## Fe adatom on free-standing monolayer 2H-WSe₂
rev-vdW-DF2 results
preferred charge state when the Fermi level lies at the middle of the band gap: 0.00 e